the gas-phase dissociation GaH2(OEt)⁺ → GaH(OEt) + H⁺ by ωB97M-V//ωB97X-D3(BJ) (remark: not checked against measurements) => energy of dissociation at 0 K 7.65 eV
reaction ZrS⁺(g) → Zr(g) + S⁺(g) by ωB97M-V//ωB97X-D3(BJ) (remark: not checked against measurements; an atom's spin-orbit lowering may be too small) => energy of dissociation at 0 K 9.02 eV
gas-phase dissociation LuMe⁺ → Lu⁺ + CH3 by ωB97M-V//ωB97X-D3(BJ) (remark: not checked against measurements) => energy of dissociation at 0 K 1.86 eV
gas-phase dissociation of the weakly bound complex SnH2(PH3)⁻ into SnH(PH3) and H⁻ by ωB97M-V//ωB97X-D3(BJ) (remark: not checked against measurements) => energy of dissociation at 0 K 2.62 eV
gas-phase dissociation NMe2⁻ → MeN=CH2 + H⁻, parent molecule: dimethylaminyl radical by ωB97M-V//ωB97X-D3(BJ) (remark: not checked against measurements) => energy of dissociation at 0 K 1.16 eV
dissociation of Mg(OAc)⁺ into Mg⁺ and OAc in the gas phase by ωB97M-V//ωB97X-D3(BJ) (remark: not checked against measurements) => energy of dissociation at 0 K 4.53 eV
the gas-phase dissociation HfFCl3⁻ → HfCl3⁻ + F by ωB97M-V//ωB97X-D3(BJ) (remark: not checked against measurements) => energy of dissociation at 0 K 6.53 eV
gas-phase dissociation NsBu2⁺ (rearranged) → CH3CH2CHNCH(CH3)CH2CH3⁺ + CH3, parent molecule: di-sec-butylaminyl radical by ωB97M-V//ωB97X-D3(BJ) (remark: not checked against measurements) => energy of dissociation at 0 K 4.67 eV